DFT results

Task: estimate the harmonic transition-state theory on r²SCAN+rVV10//rev-vdW-DF2 result for BHOC(CH₃)(CHC(CH₃)(O))* → BOC(CH₃)(CHC(CH₃)(O))* + H* on Ru(101̄5) (remark: the same calculation in rev-vdW-DF2 missed its lab check on barriers).
Answer: log10 of the forward rate constant in s⁻¹ (200 °C) 13.0, log10 of the forward rate constant in s⁻¹ (300 °C) 13.1, log10 of the forward rate constant in s⁻¹ (400 °C) 13.1 and log10 of the backward rate constant in s⁻¹ (300 °C, per site at unit coverages) 7.9

Task: estimate the PBEsol + Boltzmann transport with a constant mean free path result for Sc2MgGa2 (P4/mbm) (r2SCAN structure) (remark: the same calculation in r2SCAN missed its lab check).
Answer: ordinary weak-field Hall coefficient at 295 K (negative if electron-like) (field along a) 3.23 ×10⁻¹⁰ m³/C, ordinary weak-field Hall coefficient at 295 K (negative if electron-like) (field along c) -4.44 ×10⁻¹⁰ m³/C and ordinary weak-field Hall coefficient at 295 K (negative if electron-like) (averaged over directions) 0.675 ×10⁻¹⁰ m³/C

Task: estimate the scalar-relativistic MP2 result for an isolated pair of neutral Co and Br atoms (lowest electronic state found, spin-unrestricted) (remark: unlike r2SCAN's).
Answer: net number of unpaired spins (1 Å apart) 0.00

Q: What does PBEsol on HSE06 geometries give for Cr_Si in alpha-quartz silica (P3₂21, #154) (charge 0, spin 1, about C2 symmetry, nucleus: Cr with 4 O at 1.74 Å, part of the defect and with the most spin)?
A: The net spin on the atom (in its Voronoi cell) is 1.719 electrons.

Task: estimate the HSE06 ΔSCF on r²SCAN+rVV10 geometries result for a C atom (bonded to H and 2 N; C-N 1.33 to 1.34 Å) of intact adsorbed 1,2,4-triazole on hydroxylated monoclinic HfO2(-111), with 2.3 terminal OH and 2.3 bridging OH per nm² (coverage 0.76 per nm²) (remark: not checked against measurements).
Answer: core-level C 1s binding-energy shift (relative to C bonded to H and 2 N in gaseous triazole, 1.32 and 1.36 Å from its heavy neighbours) -0.44 eV

Task: estimate the ωB97M-V//PBE0-D3(BJ) result for the gas-phase reaction ScCl3(CO) → ScCl3 + CO (remark: not checked against measurements).
Answer: bond dissociation enthalpy at 298 K 61.4 kJ/mol, Gibbs energy of reaction at 298 K and 1 bar 22 kJ/mol, Gibbs energy of reaction at 500 K and 1 bar -6 kJ/mol and Gibbs energy of reaction at 700 K and 1 bar -34 kJ/mol

Q: What does B3LYP-D4/C-PCM with 12 explicit outer waters give for [Zn(C₃H₂O₄)(H₂O)₄] in water (octahedral, singlet, ligand bound by 2 carboxyl O; ligand, in any protonation state: malonate)?
A: The mean bond length from Zn to the ligand's carboxyl O is 2.073 Å, the mean bond length from Zn to water is 2.151 Å, the number of hydrogen bonds donated to the outer waters is 8 and the number of hydrogen bonds accepted from the outer waters is 6.

Q: What does DLPNO-CCSD(T)/CBS//B3LYP-D4 plus ωB97M-V/SMD solvation give for water attack facilitated by HF(aq) on the SiN_x model cluster Si(NH₂)₃-NH₂ with rupture of the Si–N bond (3 further explicit waters, etchant at 1 mol/L, associative path) (remark: this method missed its lab check; the change with temperature is unreliable; ωB97M-V's Si-N barriers are far below those from measured etch rates)?
A: The log10 of the Eyring rate per bond in s⁻¹ (80 °C, 1 mol/L of etchant) is 2.6.

Q: What does ωB97X-D3(BJ) give for gaseous BCl2I⁺ (doublet, cation of: dichloroiodoborane)?
A: The harmonic wavenumber (mode 1 of 6 in ascending order) is 76 cm-1, the harmonic wavenumber (mode 2 of 6 in ascending order) is 176 cm-1, the harmonic wavenumber (mode 3 of 6 in ascending order) is 364 cm-1, the harmonic wavenumber (mode 4 of 6 in ascending order) is 383 cm-1, the harmonic wavenumber (mode 5 of 6 in ascending order) is 755 cm-1 and the harmonic wavenumber (mode 6 of 6 in ascending order) is 1119 cm-1.

Q: What does PBEsol give for the band of the antisymmetric N-C stretch of CH3 bonded to N (mixed with the skeletal bend at Si bonded to two C and two N; rock of CH3 bonded to N; one mode per cell) at the reacting site after the step N-H* + SiMe3(NMe2) → N-SiMe2(NMe2)* + CH4 on (0001) face of beta-Si₃N₄ carrying 6.0 NH₂ sites and 6.0 NH sites per nm² (1.5 nm² cell) (remark: the product may have lower forms)?
A: The mean length of the stretching bonds is 1.447 Å.

Q: What does RPBE//rev-vdW-DF2 give for MoCl₄(a) → MoCl₃(a) + Cl(a) on the Mo(110) facet (remark: the barrier may be too low, as DFT didn't follow the whole path; it probably has a faster way to split)?
A: The activation barrier from the adsorbed reactant is 0.16 eV and the energy of the transition state relative to the gas-phase reactant is -3.43 eV.

Task: estimate the r²SCAN with semicore states result for a Ga atom (bonded to 4 O at 1.79 to 1.86 Å) in amorphous Ga-Zn-O with Ga:Zn = 5:1 (defect-free, quenched sample 2) (remark: such values missed their lab check; a learned potential made the glass).
Answer: quadrupole coupling C_Q of ⁷¹Ga -16.4 MHz